Task: estimate the PBEsol on HSE06 geometries result for Zr on In's site next to interstitial O in bixbyite In2O3 (Ia-3) (charge 0, spin 1/2, on the In site with 6 O at a mean 2.19 Å, about C1 symmetry, nucleus: In with 6 O at 2.13 to 2.27 Å, 3.11 Å from the atom with the most spin) (remark: this charge is never the stable one; the isotropic part lacks core polarization).
Answer: isotropic part of the ¹¹⁵In hyperfine interaction -49.2 MHz and ¹¹⁵In dipolar hyperfine coupling T (A∥ = A_iso + 2T) -1.07 MHz